Calculations on SnSi11 (space group C222, No. 21) ((001) biaxial strain, ε = -0.8%) with DFT-r2SCAN yield a near-Fermi-level density of states (DOS, window half-width ≈ 0.4 eV) of 0.339 states/eV per atom and an average in-plane normal stress (+ tensile, − compressive) of -1.871 GPa.